With HSE, we obtain for the Ga_Si–Au_Si complex in Si (most stable geometry for each charge state) (remark: the spin is unsure) a formation energy relative to the unstrained crystal at -1.5% hydrostatic volume strain, defect charge 0 of 68 meV, a formation energy relative to the unstrained crystal at +1.5% hydrostatic volume strain, defect charge 0 of -69 meV, a formation energy shift for q = 0 under -2% in-plane biaxial strain on (001), energetically preferred orientation of 66 meV, a formation energy shift for q = 0 under +2% in-plane biaxial strain on (001), energetically preferred orientation of -158 meV, a strain-induced shift in formation energy for the lowest-energy defect orientation, uniaxial stress along [110], -1% strain, q = 0 of -14 meV and a strain-induced shift in formation energy for the lowest-energy defect orientation, uniaxial stress along [110], +1% strain, q = 0 of -61 meV.